Relaxed structures from a DFT study of Ru on Al's site in InAlP2 (P-4m2)

They can include metastable forms and reference structures, such as a clean host or a free molecule. Learned potentials proposed many of the starting structures, and made any amorphous part.

A periodic cell (Al23In24P48Ru, charge +2, atomic moments summing to 0.7 μB), relaxed in r2SCAN:
96
Lattice="0 8.0328 11.3876 8.0328 -12.0491 0 8.0328 12.0491 0" pbc="T T T"
In 8.042 -0.001 0.001
In 12.044 0.002 0
In 8.041 4.017 0.007
In 12.038 4.022 0.009
P 8.032 -6.039 1.547
P 4.021 -1.993 1.546
P 12.053 -2.011 1.546
P 4.027 6.009 1.54
P 8.025 10.063 1.539
P 8.133 -10.031 1.618
P 8.032 -2.015 1.55
P 3.899 2.004 1.631
P 8.011 2.006 1.554
P 12.064 2.011 1.554
P 8.031 6.028 1.552
P 12.05 6.035 1.557
Al 6.023 -6.016 2.844
Al 10.048 -6.028 2.809
Al 6.028 -2.014 2.843
Al 10.042 -2.022 2.837
Al 6.029 6.03 2.845
Al 10.037 6.044 2.845
Al 6.019 10.038 2.843
Al 10.037 10.048 2.807
Ru 1.995 2.01 2.868
Al 6.019 2.01 2.883
Al 10.036 2.013 2.85
Al 14.052 2.01 2.882
P 6.026 -4.015 4.14
P 10.045 -4.042 4.133
P 6.021 -0.007 4.14
P 10.043 -0.009 4.129
P 14.063 -0.006 4.142
P 2.012 0.082 4.088
P 2.012 3.936 4.092
P 6.023 4.024 4.147
P 10.044 4.032 4.141
P 14.066 4.027 4.143
P 6.028 8.034 4.136
P 10.041 8.064 4.139
In 8.036 -4.011 5.676
In 4.037 0.017 5.702
In 8.044 0.011 5.687
In 12.039 0.009 5.689
In 4.042 3.997 5.713
In 8.043 4.017 5.701
In 12.047 4.014 5.698
In 4.019 8.04 5.676
In 8.033 8.032 5.683
In 12.05 8.029 5.683
In 8.012 12.067 5.707
In 8.016 16.045 5.706
P 8.043 -6.022 7.226
P 8.028 -2.006 7.227
P 8.03 2.007 7.246
P 12.052 2.007 7.245
P 4.01 6.028 7.227
P 8.031 6.034 7.242
P 12.053 6.03 7.241
P 4.023 10.04 7.229
P 8.045 10.039 7.233
P 12.039 10.045 7.226
P 4.016 2 7.263
P 8.029 14.054 7.265
Al 6.025 -1.996 8.523
Al 10.04 -2.002 8.506
Al 10.041 2.019 8.528
Al 2.009 6.017 8.526
Al 6.02 6.021 8.534
Al 10.041 6.028 8.537
Al 14.062 6.018 8.534
Al 6.025 10.047 8.525
Al 10.042 10.044 8.542
Al 6.036 2.011 8.554
Al 6.009 14.058 8.555
Al 10.038 14.058 8.557
P 10.043 -0.005 9.811
P 2.01 4.024 9.835
P 6.025 4.021 9.843
P 10.041 4.018 9.83
P 14.061 4.018 9.843
P 2.011 8.042 9.807
P 6.023 8.043 9.842
P 10.043 8.037 9.832
P 14.061 8.051 9.833
P 10.041 12.046 9.837
P 6.021 -0.01 9.854
P 6.026 12.034 9.851
In 8.056 0.02 11.36
In 4.015 4.015 11.378
In 8.04 4.02 11.375
In 12.046 4.023 11.374
In 0.021 8.026 11.356
In 3.997 8.019 11.358
In 3.996 12.062 11.362
In 8.036 16.063 11.382

A periodic cell (Al11In12P24Ru, atomic moments summing to 0.7 μB), relaxed in r2SCAN:
48
Lattice="-4.0164 -8.0328 -5.6938 4.0164 -8.0328 5.6938 -8.0328 4.0164 5.6938" pbc="T T T"
Al -5.988 -6.021 -2.829
Ru -2.003 -6.026 -2.731
P -2.024 -8.067 -1.649
P -6.027 -8.043 -1.564
P -2.005 -3.979 -1.647
P -1.985 -12.082 -1.535
P -6.034 -4.009 -1.54
In -4.004 -8.046 -0.029
In -12.016 -3.997 0.029
In -8.045 -3.998 0.036
In -3.994 -4.01 -0.031
P -4.002 -10.04 1.545
P 0.005 -10.022 1.55
P -8.029 -6.035 1.548
P -4.004 -6.029 1.515
P -0.004 -6.03 1.523
P -4.045 -2.013 1.543
P -0.015 -2.019 1.547
P 0.127 -14.052 1.636
P -8.16 -2.004 1.633
Al -6.013 -10.037 2.846
Al -10.043 -6.089 2.828
Al -6.01 -6.033 2.827
Al -2.008 -6.036 2.832
Al -2.024 -2.015 2.838
Al -2.001 -10.039 2.853
Al -6.059 -2.01 2.856
P -6.013 -12.045 4.144
P -6.01 -8.029 4.139
P -6.022 -4.026 4.125
P -2.001 -4.026 4.124
P -6.02 0.005 4.133
P -2.019 -8.037 4.153
P 2.032 -8.001 4.162
In -8.054 -4.021 5.649
In -7.997 -8.043 5.723
In -4.027 -8.042 5.73
In 0.004 -8.029 5.691
In -4.006 -4.01 5.678
In 0.005 -4.017 5.685
In -8.051 0.006 5.658
In -4.008 -0.005 5.691
P -3.989 -6.003 7.241
P 0.035 -6.02 7.243
P -4.006 -2.012 7.242
Al -6.003 -5.96 8.522
Al -1.981 -6.016 8.542
Al -6.022 -2.011 8.523

A periodic cell (Al11In12P24Ru, charge +2, net moment 1 μB), relaxed in HSE06:
48
Lattice="-4.0164 -8.0328 -5.6938 4.0164 -8.0328 5.6938 -8.0328 4.0164 5.6938" pbc="T T T"
Al -6.022 -6.023 -2.79
Ru -2.013 -6.024 -2.849
P -2.016 -7.942 -1.64
P -2.015 -4.096 -1.64
P -2.004 -12.04 -1.546
P -6.021 -8.046 -1.55
P -6.008 -3.99 -1.536
In -4.038 -8.011 0.009
In -8.047 -4.036 -0.022
In -4.025 -4.039 0.026
P -3.99 -10.033 1.521
P -0.008 -10.044 1.536
P -8.028 -6.011 1.544
P -4.035 -2.013 1.536
P -0.032 -2 1.541
P 0.102 -14.046 1.635
P -4.008 -6.029 1.558
P -0.003 -6.026 1.559
P -8.144 -2 1.65
Al -6.007 -10.03 2.811
Al -2.009 -10.029 2.844
Al -10.048 -6.033 2.794
Al -6.019 -6.023 2.842
Al -2.012 -6.029 2.866
Al -6.015 -2.009 2.893
Al -2.034 -2.02 2.853
P -6.004 -12.036 4.113
P -6.016 -8.039 4.121
P -6.031 -4.026 4.144
P -2.005 -4.02 4.145
P -6.027 0.013 4.141
P -1.996 -8.047 4.162
P 2.015 -8.041 4.151
In -8.005 -8.004 5.654
In -4.029 -7.997 5.662
In 0.012 -8.027 5.705
In -8.016 -3.993 5.69
In -4.007 -4.012 5.685
In 0.002 -4.014 5.689
In -8.018 -0.017 5.693
In -4.016 -0.005 5.692
P -3.984 -6.032 7.244
P 0.051 -6.015 7.235
P -4.015 -2.009 7.237
Al -6.009 -6.012 8.486
Al -1.963 -6.024 8.53
Al -6.014 -2.008 8.534
In -3.98 -4.044 11.346

A periodic cell (Al11In12P24Ru, charge +1), relaxed in HSE06:
48
Lattice="-4.0164 -8.0328 -5.6938 4.0164 -8.0328 5.6938 -8.0328 4.0164 5.6938" pbc="T T T"
Al -6.011 -6.022 -2.809
Ru -2.011 -6.025 -2.844
P -6.032 -8.044 -1.552
P -2.024 -7.94 -1.614
P -2.017 -4.1 -1.618
P -2.003 -12.033 -1.539
P -6.027 -4.002 -1.538
In -4.036 -8.018 0
In -12.022 -4.026 -0.008
In -8.049 -4.024 0.006
In -4.026 -4.037 0.007
P -4.006 -10.031 1.535
P -0.013 -10.032 1.539
P -8.032 -6.023 1.546
P -4.044 -2.02 1.538
P -0.028 -2.012 1.538
P 0.093 -14.047 1.603
P -4.016 -6.029 1.553
P 0 -6.025 1.558
P -8.135 -2.006 1.608
Al -6.018 -10.035 2.837
Al -10.049 -6.02 2.806
Al -6.026 -6.026 2.849
Al -2.032 -2.019 2.848
Al -2.014 -10.031 2.852
Al -2.013 -6.031 2.86
Al -6.04 -2.013 2.877
P -6.014 -12.046 4.135
P -6.019 -8.034 4.141
P -6.03 -4.023 4.147
P -2.011 -4.02 4.144
P -6.028 0.004 4.144
P -2.014 -8.041 4.164
P 2.017 -8.046 4.158
In -8.012 -8.014 5.686
In -4.034 -8.016 5.7
In 0.003 -8.033 5.701
In -8.032 -3.994 5.686
In -4.013 -4.011 5.694
In -0.002 -4.012 5.692
In -8.029 -0.017 5.688
In -4.019 -0.006 5.7
P -3.993 -6.019 7.244
P 0.038 -6.019 7.238
P -4.017 -2.009 7.245
Al -6.015 -6.022 8.499
Al -1.979 -6.024 8.539
Al -6.019 -2.008 8.542

A periodic cell (Al11In12P24Ru, net moment 1 μB), relaxed in HSE06:
48
Lattice="-4.0164 -8.0328 -5.6938 4.0164 -8.0328 5.6938 -8.0328 4.0164 5.6938" pbc="T T T"
In -4.02 -8.019 -5.668
Al -6.094 -6.031 -2.825
P -2.021 -7.904 -1.636
P -2.014 -4.154 -1.638
P -2.004 -12.032 -1.541
P -6.037 -8.049 -1.547
P -6.044 -4.015 -1.54
In -0.003 -12.069 0.029
In -4.018 -12.045 0.005
In -8.028 -8.04 0.023
In -4.005 -8.025 -0.032
In -4.001 -4.052 -0.032
In -8.027 -3.997 0.048
P -4.018 -10.028 1.541
P -0.018 -10.033 1.534
P -4.017 -6.04 1.543
P 0.002 -6.032 1.541
P -3.972 -2.037 1.521
P 0.004 -2.026 1.53
P -0.045 -14.059 1.636
P -8.018 -6.028 1.565
P -7.994 -2.007 1.652
Ru -10.045 -2.015 2.724
Al 1.995 -10.078 2.831
Al -10.039 -5.995 2.831
Al -2.009 -6.036 2.846
Al -1.989 -2.023 2.846
Al -6.017 -10.041 2.867
Al -2.018 -10.043 2.85
Al -6.01 -6.039 2.868
Al 2.002 -6.03 2.852
Al -5.948 -2.02 2.862
P -2.007 -4.028 4.146
P -6.018 -12.043 4.181
P 2.009 -8.058 4.151
P -6.018 -8.044 4.18
P -2.021 -8.042 4.156
P -6.011 -4.026 4.157
P -6.011 -0.008 4.156
In -4.011 -8.051 5.738
In -0.004 -8.042 5.698
In -8.057 -4.006 5.655
In -4.006 -4.022 5.71
In -8.054 -0.023 5.656
P -0.041 -6.025 7.237
P -4.019 -6.027 7.259
P -4.014 -2.016 7.264
Al -2.02 -6.021 8.571

A periodic cell (Al11In12P24Ru, charge -1, net moment 2 μB), relaxed in HSE06:
48
Lattice="-4.0164 -8.0328 -5.6938 4.0164 -8.0328 5.6938 -8.0328 4.0164 5.6938" pbc="T T T"
In -4.021 -7.98 -5.628
Al -6.067 -6.019 -2.849
Ru -2.009 -6.023 -2.843
P -2.013 -8.041 -1.667
P -2.025 -4.002 -1.664
P -6.032 -8.04 -1.557
P -1.999 -12.076 -1.536
P -6.052 -4.013 -1.545
In -3.974 -8.041 -0.064
In -3.985 -4.016 -0.062
In -0.055 -4.008 -0.069
In -4.018 -12.043 0.001
In -8.024 -8.033 0.008
In -0.002 -12.08 0.056
In -8.021 -3.975 0.069
P -4.027 -10.025 1.543
P -0.013 -10.017 1.537
P -4.01 -6.033 1.506
P -0.005 -6.026 1.5
P -3.982 -2.022 1.526
P 0.012 -2.026 1.528
P -8.014 -6.035 1.56
P -0.009 -14.041 1.658
P -8.027 -2.009 1.662
Al -2.016 -10.039 2.847
Al -10.036 -6.067 2.845
Al -2.007 -6.032 2.817
Al 1.992 -6.025 2.83
Al -5.978 -2.01 2.837
Al -1.985 -2.011 2.832
Al -6.021 -10.039 2.877
Al 1.991 -9.993 2.85
Al -5.999 -6.042 2.853
P -2.031 -8.028 4.146
P -6.01 -4.022 4.14
P -2.005 -4.024 4.13
P -6.023 -12.039 4.196
P -6.013 -8.037 4.187
P 2.015 -8 4.164
P -6.016 -0.002 4.152
In -8.078 -4.025 5.624
In -0.011 -8.03 5.691
In -4.006 -4.021 5.694
In -4.007 -8.07 5.766
P -0.044 -6.018 7.241
P -4.011 -2.012 7.25
P -4.023 -6.01 7.256
Al -2.027 -6.009 8.573

A periodic cell (Al11In12P24Ru, charge -2, net moment 3 μB), relaxed in HSE06:
48
Lattice="-4.0164 -8.0328 -5.6938 4.0164 -8.0328 5.6938 -8.0328 4.0164 5.6938" pbc="T T T"
Al -6.003 -6.028 -2.893
Al -2.006 -10.011 -2.807
P -2.019 -12.053 -1.565
P -2.002 -8 -1.582
P -6.007 -4.037 -1.564
P -2.007 -4.04 -1.585
P -6.016 -8.021 -1.539
In -0.024 -16.012 0.028
In -0.024 -12.097 0.022
In -4.013 -12.047 0.004
In -0.054 -8.061 -0.017
In -8.032 -8.017 0
In -3.958 -8.044 -0.024
In -7.995 -3.967 0.021
In -3.964 -3.995 -0.029
In -0.057 -3.972 -0.021
P 0.009 -10.061 1.549
P -4.018 -6.021 1.534
P -0.002 -6.014 1.515
P 0.022 -14.053 1.574
P -4.028 -10.043 1.566
P -8.033 -6.013 1.552
P -8.053 -2.014 1.583
P -4 -2.002 1.563
P 0.018 -1.982 1.558
Al -1.995 -10.059 2.845
Al -2.002 -6.024 2.821
Al 1.987 -6.024 2.834
Ru -10.04 -2.007 2.843
Al -6.039 -2.001 2.814
Al -1.986 -1.989 2.848
Al -6.028 -10.052 2.876
Al 1.998 -10.066 2.883
Al -6.02 -6.026 2.851
P -2.007 -8.028 4.123
P 1.998 -8.025 4.13
P -6.037 -4.009 4.145
P -2.011 -4.015 4.141
P -6.027 -12.058 4.175
P -6.025 -8.034 4.159
P -6.037 -0.001 4.156
In -3.999 -8.091 5.721
In -0.002 -8.038 5.69
In -4.029 -4.029 5.694
P -4.03 -6.036 7.24
P -0.027 -6.026 7.242
P -4.017 -2.008 7.242
Al -2.03 -6.023 8.554

A periodic cell (Al11In12P24Ru, charge +3), relaxed in HSE06:
48
Lattice="-4.0164 -8.0328 -5.6938 4.0164 -8.0328 5.6938 -8.0328 4.0164 5.6938" pbc="T T T"
Al -6.042 -6.03 -2.775
Ru -2.021 -6.025 -2.835
P -2.016 -7.945 -1.649
P -2.023 -4.096 -1.642
P -2.016 -12.049 -1.543
P -6.02 -8.049 -1.536
P -5.997 -3.987 -1.531
In -8.05 -4.052 -0.051
In -4.044 -8.006 0.025
In -4.03 -4.04 0.047
P -0.008 -10.061 1.543
P -3.983 -10.036 1.52
P -4.035 -2.008 1.545
P -8.042 -6 1.553
P -4.016 -6.029 1.57
P -0.016 -6.029 1.571
P -0.043 -1.988 1.56
P 0.103 -14.047 1.68
P -8.167 -1.997 1.699
Al -6.004 -10.027 2.798
Al -2.009 -10.03 2.844
Al -10.06 -6.044 2.805
Al -6.026 -6.022 2.84
Al -2.026 -6.027 2.875
Al -6.004 -2.005 2.91
Al -2.045 -2.021 2.867
P -6.006 -12.03 4.099
P -6.027 -8.041 4.11
P 2.003 -8.039 4.15
P -6.045 -4.03 4.144
P -6.041 0.024 4.143
P -1.987 -8.052 4.168
P -2.011 -4.022 4.156
In -8.012 -8.006 5.635
In -4.032 -7.981 5.625
In 0.012 -8.027 5.714
In -8.019 -3.997 5.699
In -4.017 -4.015 5.679
In -0.005 -4.015 5.693
In -8.024 -0.013 5.704
In -4.026 -0.01 5.686
P 0.051 -6.014 7.237
P -4.022 -2.012 7.242
P -3.99 -6.05 7.257
Al -6.018 -6.012 8.495
Al -1.957 -6.022 8.526
Al -6.022 -2.01 8.539
In -3.987 -4.059 11.323

A periodic cell (Al11In12P24Ru, charge -3, net moment 2 μB), relaxed in HSE06:
48
Lattice="-4.0164 -8.0328 -5.6938 4.0164 -8.0328 5.6938 -8.0328 4.0164 5.6938" pbc="T T T"
Al -6.08 -6.025 -2.887
Al -2.001 -9.952 -2.782
P -1.99 -7.86 -1.683
P -2 -4.176 -1.684
P -2.02 -12.029 -1.569
P -6.018 -4.04 -1.555
P -6.01 -8.017 -1.529
In -0.099 -8.056 -0.052
In -3.899 -8.041 -0.069
In -3.916 -4.007 -0.078
In -0.103 -3.97 -0.062
In -4.009 -12.043 0.011
In -8.022 -8.014 0.018
In -0.04 -15.996 0.064
In -0.039 -12.106 0.055
In -7.988 -3.952 0.062
P -0.004 -10.049 1.549
P -4.01 -6.025 1.522
P -0.002 -6.009 1.503
P -0.08 -14.048 1.61
P -4.034 -10.034 1.569
P -8.017 -6.016 1.578
P -7.957 -2.016 1.638
P -3.937 -2.016 1.554
P 0.043 -1.989 1.554
Ru -10.047 -2.007 2.606
Al -1.998 -6.027 2.813
Al 1.97 -6.022 2.847
Al -5.954 -2.006 2.821
Al -6.024 -10.054 2.897
Al -2.004 -10.063 2.85
Al 1.969 -10.118 2.915
Al -5.995 -6.033 2.867
Al -1.95 -1.983 2.854
P -2.018 -8.027 4.129
P 1.995 -8.041 4.126
P -2.007 -4.017 4.146
P -6.033 -12.051 4.209
P -6.028 -8.041 4.189
P -6.024 -4.013 4.161
P -6.028 -0.007 4.172
In -0.005 -8.045 5.691
In -4.022 -4.038 5.714
In -4 -8.11 5.766
P -0.093 -6.026 7.243
P -4.058 -6.038 7.268
P -4.019 -2.01 7.264
Al -2.063 -6.019 8.585

A periodic cell (Al11In12P24Ru, charge -1), relaxed in HSE06 with forces of up to 0.13 eV/Å left:
48
Lattice="-4.0164 -8.0328 -5.6938 4.0164 -8.0328 5.6938 -8.0328 4.0164 5.6938" pbc="T T T"
In -4.045 -7.981 -5.634
Al -6.174 -6.021 -2.837
P -2.007 -7.823 -1.7
P -2.009 -4.226 -1.701
P -2.003 -12.012 -1.548
P -6.04 -8.037 -1.548
P -6.059 -4.012 -1.538
In -3.958 -8.01 -0.083
In -0.058 -8.012 -0.075
In -3.962 -4.059 -0.082
In -0.058 -4.036 -0.078
In -4.016 -12.033 0.004
In -8.022 -8.029 0.036
In -0.027 -12.087 0.06
In -8.011 -3.954 0.087
P -4.027 -10.007 1.531
P -0.028 -10.016 1.526
P -4.016 -6.038 1.531
P 0.006 -6.024 1.528
P -3.911 -2.042 1.498
P 0.031 -2.028 1.514
P -8.002 -6.019 1.578
P -0.146 -14.049 1.677
P -7.906 -2.001 1.715
Ru -10.052 -2.009 2.551
Al -2.025 -10.042 2.844
Al -2.007 -6.028 2.832
Al -10.03 -5.949 2.848
Al -1.952 -2.01 2.837
Al 1.97 -10.111 2.855
Al -6.013 -10.034 2.887
Al -5.993 -6.037 2.883
Al 1.993 -6.022 2.856
Al -5.865 -2.017 2.85
P 2.007 -8.059 4.145
P -2.03 -8.035 4.15
P -2.005 -4.019 4.143
P -6.024 -12.028 4.215
P -6.018 -8.041 4.212
P -5.995 -4.017 4.165
P -6.001 -0.008 4.164
In -0.007 -8.037 5.691
In -4.001 -4.026 5.724
In -3.995 -8.08 5.776
P -0.114 -6.016 7.231
P -4.044 -6.027 7.275
P -4.011 -2.011 7.277
Al -2.058 -6.009 8.599

A periodic cell (Al11In12P24Ru, charge -2, net moment 1 μB), relaxed in HSE06:
48
Lattice="-4.0164 -8.0328 -5.6938 4.0164 -8.0328 5.6938 -8.0328 4.0164 5.6938" pbc="T T T"
In -4.048 -7.96 -5.601
Al -6.15 -6.019 -2.858
Al -1.998 -10.014 -2.814
P -2.001 -7.915 -1.726
P -2.014 -4.134 -1.729
P -6.033 -8.034 -1.55
P -2.005 -12.052 -1.545
P -6.062 -4.019 -1.542
In -3.928 -8.036 -0.105
In -0.08 -8.038 -0.095
In -3.944 -4.034 -0.108
In -0.088 -4.006 -0.1
In -4.016 -12.036 0.006
In -8.016 -8.027 0.029
In -0.028 -12.093 0.082
In -8.003 -3.951 0.107
P -4.034 -10.013 1.545
P -0.022 -10.011 1.538
P -4.009 -6.038 1.499
P -0.002 -6.021 1.493
P -3.915 -2.036 1.509
P 0.039 -2.026 1.524
P -8.002 -6.03 1.584
P -0.121 -14.037 1.682
P -7.925 -2.008 1.713
Ru -10.048 -2.007 2.606
Al -2.023 -10.045 2.849
Al -2.005 -6.031 2.808
Al 1.982 -6.023 2.839
Al -5.888 -2.014 2.835
Al -1.947 -2.004 2.835
Al 1.965 -10.062 2.887
Al -6.016 -10.04 2.902
Al -5.981 -6.045 2.871
P -2.039 -8.025 4.144
P -2.004 -4.024 4.135
P -6.028 -12.032 4.233
P -6.014 -8.04 4.219
P 2.01 -8.019 4.153
P -5.996 -4.021 4.155
P -6.005 -0.008 4.167
In -0.013 -8.038 5.688
In -4.003 -4.032 5.716
In -3.994 -8.093 5.804
P -0.117 -6.019 7.235
P -4.05 -6.017 7.282
P -4.007 -2.014 7.27
Al -2.062 -6.005 8.604

A periodic cell (Al11In12P24Ru, charge +2, net moment 1 μB), relaxed in DD-RSH-CAM:
48
Lattice="-4.0164 -8.0328 -5.6938 4.0164 -8.0328 5.6938 -8.0328 4.0164 5.6938" pbc="T T T"
Al -6.019 -6.022 -2.79
Ru -2.013 -6.023 -2.85
P -2.003 -12.038 -1.552
P -6.02 -8.046 -1.556
P -2.016 -7.937 -1.649
P -2.016 -4.101 -1.649
P -6.007 -3.99 -1.541
In -4.035 -8.01 0.007
In -8.047 -4.032 -0.021
In -4.023 -4.04 0.024
P -3.99 -10.033 1.527
P -0.008 -10.046 1.542
P -8.029 -6.011 1.55
P -4.038 -2.014 1.542
P -0.033 -2 1.548
P 0.105 -14.046 1.643
P -4.009 -6.029 1.564
P -0.003 -6.027 1.566
P -8.149 -1.999 1.659
Al -6.007 -10.03 2.811
Al -2.009 -10.029 2.845
Al -10.049 -6.03 2.795
Al -6.019 -6.023 2.842
Al -2.013 -6.029 2.867
Al -6.019 -2.009 2.893
Al -2.035 -2.02 2.853
P -6.003 -12.036 4.107
P -6.016 -8.038 4.115
P 2.016 -8.043 4.145
P -6.032 -4.026 4.138
P -2.005 -4.02 4.139
P -6.028 0.014 4.134
P -1.996 -8.047 4.157
In -8.004 -8.007 5.655
In -4.029 -8.001 5.663
In 0.012 -8.028 5.705
In -8.019 -3.993 5.689
In -4.008 -4.013 5.685
In 0.002 -4.014 5.688
In -8.021 -0.017 5.691
In -4.016 -0.005 5.692
P 0.053 -6.015 7.241
P -4.015 -2.01 7.244
P -3.983 -6.033 7.251
Al -6.01 -6.015 8.487
Al -1.961 -6.023 8.53
Al -6.014 -2.008 8.536
In -3.978 -4.04 11.348

A periodic cell (Al11In12P24Ru, charge +1), relaxed in DD-RSH-CAM:
48
Lattice="-4.0164 -8.0328 -5.6938 4.0164 -8.0328 5.6938 -8.0328 4.0164 5.6938" pbc="T T T"
Al -6.007 -6.022 -2.809
Ru -2.012 -6.024 -2.845
P -6.032 -8.044 -1.558
P -2.024 -7.937 -1.621
P -2.016 -4.103 -1.625
P -2.002 -12.031 -1.545
P -6.027 -4.001 -1.543
In -4.035 -8.017 -0.001
In -12.02 -4.024 -0.007
In -8.049 -4.022 0.006
In -4.024 -4.038 0.006
P -4.006 -10.031 1.54
P -0.013 -10.032 1.545
P -4.046 -2.021 1.544
P -0.029 -2.012 1.544
P 0.095 -14.047 1.609
P -8.032 -6.023 1.552
P -4.017 -6.029 1.559
P 0 -6.026 1.565
P -8.138 -2.006 1.615
Al -6.018 -10.035 2.837
Al -10.05 -6.018 2.807
Al -6.026 -6.026 2.849
Al -2.033 -2.019 2.847
Al -2.014 -10.031 2.852
Al -2.014 -6.031 2.86
Al -6.043 -2.013 2.876
P -6.014 -12.045 4.129
P -6.019 -8.034 4.135
P -6.03 -4.023 4.142
P -2.011 -4.02 4.138
P -6.028 0.004 4.137
P -2.014 -8.041 4.16
P 2.017 -8.047 4.152
In -8.012 -8.015 5.686
In -4.034 -8.017 5.701
In 0.004 -8.034 5.701
In -8.033 -3.994 5.685
In -4.013 -4.011 5.695
In -0.002 -4.012 5.692
In -8.03 -0.018 5.687
In -4.019 -0.006 5.699
P 0.04 -6.019 7.244
P -3.992 -6.02 7.25
P -4.017 -2.009 7.252
Al -6.015 -6.025 8.5
Al -1.978 -6.024 8.539
Al -6.018 -2.008 8.543

A periodic cell (Al11In12P24Ru, net moment 1 μB), relaxed in DD-RSH-CAM:
48
Lattice="-4.0164 -8.0328 -5.6938 4.0164 -8.0328 5.6938 -8.0328 4.0164 5.6938" pbc="T T T"
In -4.021 -8.016 -5.667
Al -6.1 -6.031 -2.825
P -6.038 -8.049 -1.553
P -2.021 -7.905 -1.641
P -2.014 -4.152 -1.643
P -2.003 -12.031 -1.547
P -6.046 -4.015 -1.546
In -0.004 -12.071 0.029
In -4.018 -12.045 0.005
In -8.028 -8.041 0.024
In -4.005 -8.024 -0.033
In -4.002 -4.053 -0.034
In -8.026 -3.994 0.05
P -4.018 -10.027 1.546
P -0.019 -10.033 1.538
P -4.017 -6.04 1.549
P 0.003 -6.032 1.547
P -3.967 -2.038 1.525
P 0.005 -2.028 1.533
P -0.053 -14.059 1.644
P -8.018 -6.028 1.57
P -7.987 -2.007 1.661
Ru -10.045 -2.014 2.722
Al 1.994 -10.079 2.831
Al -10.039 -5.994 2.831
Al -2.009 -6.036 2.846
Al -1.987 -2.023 2.846
Al -6.017 -10.041 2.868
Al -2.018 -10.043 2.85
Al -6.01 -6.039 2.87
Al 2.002 -6.03 2.853
Al -5.941 -2.02 2.862
P 2.01 -8.059 4.145
P -2.021 -8.042 4.15
P -2.007 -4.028 4.141
P -6.01 -0.008 4.15
P -6.018 -12.042 4.176
P -6.018 -8.044 4.175
P -6.01 -4.026 4.152
In -4.01 -8.054 5.739
In -0.003 -8.042 5.697
In -8.057 -4.005 5.654
In -4.006 -4.022 5.711
In -8.053 -0.024 5.655
P -0.046 -6.025 7.241
P -4.02 -6.028 7.264
P -4.014 -2.016 7.27
Al -2.022 -6.021 8.573

A periodic cell (Al11In12P24Ru, charge -1, net moment 2 μB), relaxed in DD-RSH-CAM:
48
Lattice="-4.0164 -8.0328 -5.6938 4.0164 -8.0328 5.6938 -8.0328 4.0164 5.6938" pbc="T T T"
In -4.021 -7.979 -5.627
Al -6.078 -6.019 -2.849
Ru -2.01 -6.022 -2.843
P -2.014 -8.054 -1.673
P -2.025 -3.988 -1.671
P -6.032 -8.039 -1.562
P -1.999 -12.081 -1.54
P -6.054 -4.013 -1.55
In -3.973 -8.043 -0.064
In -3.984 -4.015 -0.064
In -0.056 -4.007 -0.071
In -4.018 -12.043 0.001
In -8.023 -8.034 0.008
In -0.003 -12.081 0.057
In -8.019 -3.973 0.071
P -4.027 -10.025 1.55
P -0.013 -10.016 1.542
P -4.011 -6.033 1.51
P -0.006 -6.026 1.502
P -3.975 -2.023 1.53
P 0.014 -2.027 1.533
P -8.013 -6.035 1.565
P -0.024 -14.041 1.664
P -8.013 -2.009 1.669
Al -2.016 -10.039 2.847
Al -10.035 -6.076 2.846
Al -2.008 -6.032 2.816
Al 1.991 -6.025 2.827
Al -5.968 -2.01 2.838
Al -1.981 -2.01 2.834
Al -6.021 -10.039 2.879
Al 1.991 -9.983 2.851
Al -5.998 -6.041 2.853
P -2.031 -8.028 4.14
P -6.008 -4.022 4.136
P -2.004 -4.024 4.123
P -6.015 -0.002 4.148
P -6.023 -12.038 4.192
P -6.013 -8.037 4.182
P 2.016 -7.994 4.161
In -8.08 -4.026 5.622
In -0.011 -8.03 5.69
In -4.005 -4.021 5.694
In -4.005 -8.072 5.766
P -0.052 -6.018 7.245
P -4.025 -6.01 7.26
P -4.01 -2.012 7.256
Al -2.031 -6.01 8.575

A periodic cell (Al11In12P24Ru, charge -2, net moment 3 μB), relaxed in DD-RSH-CAM with forces of up to 0.13 eV/Å left:
48
Lattice="-4.0164 -8.0328 -5.6938 4.0164 -8.0328 5.6938 -8.0328 4.0164 5.6938" pbc="T T T"
Al -6.013 -6.029 -2.898
Al -2.005 -10.019 -2.803
P -2.02 -12.059 -1.571
P -2.003 -8.016 -1.58
P -6.007 -4.04 -1.571
P -2.008 -4.025 -1.583
P -6.016 -8.02 -1.544
In -0.028 -16.014 0.027
In -0.028 -12.095 0.02
In -4.013 -12.046 0.004
In -0.053 -8.065 -0.016
In -8.032 -8.017 0
In -3.959 -8.049 -0.021
In -7.99 -3.969 0.019
In -3.966 -3.991 -0.027
In -0.056 -3.968 -0.02
P -4.02 -6.021 1.538
P -0.003 -6.015 1.516
P 0.006 -14.053 1.572
P 0.011 -10.061 1.556
P -4.029 -10.044 1.574
P -8.034 -6.014 1.558
P -8.036 -2.014 1.581
P -3.993 -2.002 1.569
P 0.022 -1.982 1.565
Al -1.995 -10.06 2.845
Al -2.002 -6.022 2.819
Al 1.986 -6.024 2.83
Ru -10.039 -2.008 2.843
Al -6.031 -2.001 2.812
Al -6.029 -10.052 2.879
Al 1.999 -10.057 2.888
Al -6.021 -6.025 2.851
Al -1.982 -1.988 2.851
P -2.006 -8.027 4.114
P 1.998 -8.019 4.125
P -6.036 -4.008 4.14
P -2.01 -4.015 4.135
P -6.027 -12.059 4.172
P -6.025 -8.033 4.155
P -6.036 -0.002 4.151
In -3.994 -8.089 5.718
In -0.002 -8.039 5.689
In -4.028 -4.028 5.694
P -4.033 -6.035 7.245
P -0.036 -6.026 7.246
P -4.015 -2.008 7.247
Al -2.034 -6.024 8.556
